crystal; functional; remark; calculated insulator gap [eV]
Ge0.6Al0.4O1.8 gate dielectric on GaN; dielectric-dependent PBE0; a learned potential made the glass; 6.664
P0.6Ti0.4O2.3 gate dielectric on GaN; dielectric-dependent PBE0; a learned potential made the glass; 6.306
amorphous Si3N4 on Si; dielectric-dependent PBE0; "a learned potential made the glass; this method failed its lab check"; 4.655
LuNbO4 gate dielectric on 4H-SiC; dielectric-dependent PBE0; a learned potential made the glass; 5.396